First-principles data

Zn2ZrF8 [C2/m], (001) surface, 8.5 Å film | WC | electron affinity χ: 3.09 eV
AgCuGeHgTe4 [I-4], neutral Ge_Ag center, 32-atom supercell, elemental reference states | PBEsol+D3(BJ) (remark: doubtful: it includes the strain energy of another functional's geometry) | ΔE_f: 0.45 eV
Ga4Ni3RhY2 [C222] | r2SCAN | a: 5.762 angstrom | lattice parameter b: 5.763 angstrom | c: 9.838 angstrom
Al3Rh2 [P-3m1], neutral Rh_i center, calculated in a cell of 30 atoms | r2SCAN | displacement d_max of the most displaced host atom: 0.160 angstrom
AlGaNP(11-20) surface [P3m1], t_film = 5.2 Å | WC | computed E_gap: 1.05 eV
AgCo2Cu3 [P3m1] | EAM (force field) | bulk modulus B_0: 125 GPa
Ge2Ni2Si2TiV [Fmmm] | MACE-MPA-0 (machine-learned potential) (remark: doubtful: it relaxed to a cell whose proportions differ from the given one's by over 8%) | transverse wave speed c_T in a polycrystalline solid: 2.673 km s⁻¹ | Debye temperature (elastic): 381.1 K
AgBiBr2S [Cmcm], neutral Bi_Ag center, calculated in a cell of 30 atoms | HSE06+D3(BJ) (remark: doubtful) | net spin magnetization integrated over the cell: 0.500 Bohr magnetons | highest spin magnetic moment among all atomic sites: 0.171 Bohr magnetons
AuScSn(10-10) surface [P63mc], t_film = 11.8 Å | HSE06 | electron work function: 4.59 eV
Ca2GeRhSn [C2/m], neutral V_Rh center, 30-atom supercell, elemental reference states | MACE-MPA-0 (machine-learned potential) | ΔE_f: 1.91 eV
Fe3Ni5Pt2(110) surface [P4/mmm], t_film = 7.3 Å | HSE06 (remark: doubtful: the run may have ended in a false, metastable or unconverged electronic or spin state) | magnetization M: 1.45 Bohr magnetons per atom
AgInSe2 [Pna21], (100) surface, 14.6 Å film | optB88-vdW (remark: doubtful: it includes the strain energy of another functional's geometry) | surface energy per unit area: 0.40 J/m^2
CoCuP2Sr2 [P-6m2] | r2SCAN | density of states within about 0.4 eV of the Fermi energy: 0.475 states/eV per atom | spin polarisation near the Fermi level: -62.06 % | highest spin magnetic moment among all atomic sites: 1.542 Bohr magnetons
Mg5Sb [Cmmm], (100) surface, 6.6 Å film | HSE06 (remark: doubtful: it includes the strain energy of another functional's geometry) | surface energy per unit area: 0.63 J/m^2
Cu2La3Ni7(100) surface [C2/m], t_film = 8.2 Å | HSE06 | density of states within about 0.2 eV of the Fermi energy: 0.428 states/eV per atom
Y2Pt6Si [C2/m] | r2SCAN | density of states within about 0.2 eV of the Fermi energy: 0.365 states/eV per atom
Ca3PdZn8(100) surface [C2/m], t_film = 4.4 Å | r2SCAN | electron work function: 3.34 eV
V2W [I4/mmm], Ti_V center, 1 in every 18 substituted | GAM | density of states within about 0.4 eV of the Fermi energy: 1.245 states/eV per atom
AgGaP2Se6 [P-31c] | HSE06+D3 | computed E_gap: 1.48 eV [experiment: AgGaP2Se6 (β, trigonal): band gap = 1.91 eV]
La2Pd3Zn6(10-10) surface [P-62m], t_film = 6.6 Å | r2SCAN | density of states within about 0.2 eV of the Fermi energy: 0.545 states/eV per atom
beta-GaSe, Nb_Ga center, 1 in every 16 substituted | rev-vdW-DF2 | net spin magnetization integrated over the cell: 2 Bohr magnetons | highest spin magnetic moment among all atomic sites: 1.191 Bohr magnetons
Fe5NiPt4(110) surface [Pmmm], t_film = 4.3 Å | PBEsol (remark: doubtful) | spin polarisation near the Fermi level: -69.93 %
NiB2SiO6 [R-3], Bi substituting for Ni, 1 in 7 | PBEsol+SOC | net spin magnetization integrated over the cell: 10.99 Bohr magnetons | highest spin magnetic moment among all atomic sites: 1.526 Bohr magnetons | maximum absolute site-resolved orbital moment m_orb: 0.149 Bohr magnetons
YCrO4F [C2/m], N substituting for O (site 1 of 3), 1 in 16 | PBEsol (remark: doubtful) | computed widest band gap in the vicinity of the Fermi level: 1.226 eV